Relaxed structures from a DFT study of Cu on Nb's site at the 1/2⟨111⟩ edge dislocation in Nb (Im-3m)

They can include metastable forms and reference structures, such as a clean host or a free molecule. Learned potentials proposed many of the starting structures, and made any amorphous part.

The defect in the perfect supercell (CuNb215), relaxed in PBEsol with the first 40 atoms held:
216
Lattice="22.6749 0 0 11.3375 20.8283 4.0084 0 0 8.0168" pbc="T T T"
Nb 14.172 0 0
Nb 15.117 0 2.672
Nb 15.117 9.257 2.672
Nb 9.448 13.886 2.672
Nb 12.282 13.886 2.672
Nb 15.117 13.886 2.672
Nb 17.951 13.886 2.672
Nb 14.172 2.314 4.008
Nb 14.172 6.943 4.008
Nb 14.172 11.571 4.008
Nb 22.675 16.2 4.008
Nb 25.509 16.2 4.008
Nb 28.344 16.2 4.008
Nb 13.227 0 5.345
Nb 13.227 9.257 5.345
Nb 10.393 13.886 5.345
Nb 13.227 13.886 5.345
Nb 16.061 13.886 5.345
Nb 18.896 13.886 5.345
Nb 24.565 18.514 5.345
Nb 27.399 18.514 5.345
Nb 12.282 11.571 6.681
Nb 15.117 11.571 6.681
Nb 20.785 16.2 6.681
Nb 23.62 16.2 6.681
Nb 26.454 16.2 6.681
Nb 29.288 16.2 6.681
Nb 14.172 9.257 8.017
Nb 11.338 13.886 8.017
Nb 14.172 13.886 8.017
Nb 17.006 13.886 8.017
Nb 25.509 18.514 8.017
Nb 13.227 11.571 9.353
Nb 16.061 11.571 9.353
Nb 21.73 16.2 9.353
Nb 24.565 16.2 9.353
Nb 27.399 16.2 9.353
Nb 30.233 16.2 9.353
Nb 23.62 18.514 10.689
Nb 26.454 18.514 10.689
Nb 8.494 0.01 0.002
Nb 11.334 0.003 0.002
Nb 1.896 2.332 1.324
Nb 4.705 2.34 1.335
Nb 7.535 2.328 1.34
Nb 10.385 2.315 1.344
Nb 13.228 2.316 1.338
Nb 16.064 2.315 1.332
Nb 18.901 2.319 1.331
Nb 21.744 2.324 1.327
Nb 4.707 6.918 1.332
Nb 7.535 6.927 1.339
Nb 10.384 6.942 1.344
Nb 13.227 6.942 1.338
Nb 23.637 4.628 2.633
Nb 0.945 -0.002 2.681
Nb 3.773 0.024 2.663
Nb 6.615 0.002 2.68
Nb 9.441 0.006 2.675
Nb 12.276 0.002 2.674
Nb 17.958 0.003 2.669
Nb 20.793 0.007 2.671
Nb 3.767 4.629 2.674
Nb 6.602 4.63 2.67
Nb 9.442 4.628 2.682
Nb 12.279 4.628 2.676
Nb 15.119 4.628 2.671
Nb 17.959 4.63 2.669
Nb 20.809 4.628 2.651
Nb 26.445 9.235 2.664
Nb 6.614 9.255 2.676
Nb 9.442 9.252 2.676
Nb 12.275 9.254 2.673
Nb 17.957 9.255 2.669
Nb 20.793 9.251 2.669
Nb 23.62 9.257 2.678
Nb 20.786 13.886 2.672
Nb 23.619 13.88 2.675
Nb 2.835 2.329 4.01
Nb 5.641 2.334 4.019
Nb 8.49 2.321 4.015
Nb 11.334 2.316 4.013
Nb 17.011 2.317 4.004
Nb 19.854 2.321 4.002
Nb 22.703 2.333 3.998
Nb 5.641 6.925 4.018
Nb 8.49 6.936 4.015
Nb 11.334 6.941 4.013
Nb 17.01 6.941 4.003
Nb 19.854 6.937 4.002
Nb 22.703 6.924 3.998
Nb 25.509 6.929 4.007
Nb 8.5 11.568 4.007
Nb 11.337 11.57 4.009
Nb 17.007 11.571 4.007
Nb 19.844 11.569 4.008
Nb 22.677 11.565 4.009
Nb 25.507 11.563 4.008
Nb 28.338 11.564 4.007
Nb 11.339 16.203 4.011
Nb 14.172 16.203 4.009
Nb 17.005 16.204 4.007
Nb 19.838 16.205 4.011
Nb 31.18 16.203 4.008
Nb 4.724 0.001 5.338
Nb 7.552 0.006 5.347
Nb 10.387 0.003 5.348
Nb 16.068 0.003 5.344
Nb 18.902 0.006 5.341
Nb 21.73 0.002 5.34
Nb 10.385 4.628 5.348
Nb 13.226 4.629 5.345
Nb 16.065 4.629 5.34
Nb 18.902 4.629 5.335
Nb 21.742 4.628 5.346
Nb 24.576 4.629 5.342
Nb 7.551 9.251 5.346
Nb 10.386 9.254 5.348
Nb 16.068 9.255 5.343
Nb 18.903 9.252 5.341
Nb 21.729 9.255 5.336
Nb 27.399 9.259 5.335
Nb 7.557 13.885 5.344
Nb 21.731 13.884 5.346
Nb 24.564 13.884 5.346
Nb 27.398 13.88 5.341
Nb 10.395 18.521 5.345
Nb 13.228 18.523 5.345
Nb 16.06 18.525 5.343
Nb 18.891 18.521 5.344
Nb 21.726 18.518 5.345
Nb 30.234 18.515 5.345
Nb 1.899 0.023 5.353
Nb 4.707 4.63 5.384
Nb 7.535 4.629 5.367
Nb 24.571 9.233 5.353
Nb 3.771 2.337 6.694
Nb 6.6 2.323 6.689
Nb 9.443 2.318 6.686
Nb 12.28 2.314 6.684
Nb 15.117 2.315 6.678
Nb 17.96 2.315 6.673
Nb 20.809 2.33 6.678
Nb 23.637 2.34 6.684
Nb 3.773 6.926 6.692
Nb 6.6 6.934 6.689
Nb 9.444 6.939 6.686
Nb 12.28 6.942 6.684
Nb 15.116 6.942 6.679
Nb 17.959 6.942 6.673
Nb 20.809 6.929 6.676
Nb 23.639 6.918 6.683
Nb 6.612 11.565 6.68
Nb 9.447 11.57 6.68
Nb 17.955 11.567 6.68
Nb 20.79 11.565 6.681
Nb 23.622 11.561 6.682
Nb 26.454 11.563 6.679
Nb 9.449 16.2 6.681
Nb 12.283 16.206 6.684
Nb 15.117 16.202 6.679
Nb 17.951 16.202 6.679
Nb 0.015 0.022 8.02
Nb 2.835 0.019 8.015
Nb 5.653 0.025 8.016
Nb 17.011 0.003 8.015
Nb 19.851 0.01 8.015
Cu 2.834 4.629 8.016
Nb 5.647 4.625 8.023
Nb 8.511 4.629 8.028
Nb 11.333 4.628 8.021
Nb 14.172 4.628 8.017
Nb 17.011 4.629 8.013
Nb 19.833 4.628 8.006
Nb 22.696 4.632 8.01
Nb 5.654 9.235 8.014
Nb 8.493 9.248 8.018
Nb 19.85 9.248 8.014
Nb 22.691 9.233 8.018
Nb 25.509 9.239 8.018
Nb 11.333 9.254 8.019
Nb 17.01 9.254 8.015
Nb 8.501 13.882 8.017
Nb 19.843 13.881 8.015
Nb 22.676 13.882 8.018
Nb 25.509 13.883 8.016
Nb 28.342 13.882 8.014
Nb 11.343 18.522 8.018
Nb 14.174 18.523 8.017
Nb 17.004 18.521 8.016
Nb 19.837 18.517 8.018
Nb 22.674 18.515 8.018
Nb 28.344 18.515 8.016
Nb 31.181 18.518 8.018
Nb 16.064 6.943 9.349
Nb 18.901 6.94 9.348
Nb 21.744 6.935 9.345
Nb 24.573 6.92 9.339
Nb 7.555 11.566 9.351
Nb 10.39 11.568 9.353
Nb 18.899 11.569 9.352
Nb 21.733 11.563 9.351
Nb 24.564 11.564 9.353
Nb 27.397 11.561 9.351
Nb 10.394 16.203 9.354
Nb 13.229 16.202 9.355
Nb 16.062 16.206 9.35
Nb 18.895 16.2 9.353
Nb 26.453 13.884 10.687
Nb 29.287 13.883 10.687
Nb 12.285 18.524 10.69
Nb 15.118 18.522 10.689
Nb 17.948 18.523 10.691
Nb 20.782 18.516 10.691
Nb 29.292 18.518 10.689
Nb 32.127 18.519 10.691
